Simulation summary

Within r2SCAN on r2SCAN+rVV10 geometries, a surface Hf atom (bonded to 5 O and F, and to Cl of the adsorbate; 3.2 Å below the adsorbate-free surface's top heavy atom) beside reacted HCl (split into Cl (on Hf) and H (on O)) on HfO$_2$ (amorphous, 6.7 surface F per nm²) (0.84 nm⁻² coverage) (remark: one small patch, and a learned potential made the glass; the surface is metastable, as it has a lower form; other products may be lower) is found to have a Bader charge of Hf (ground state) of 2.64 e and a Bader charge of Hf (with the core hole, counting its charge) of 2.75 e.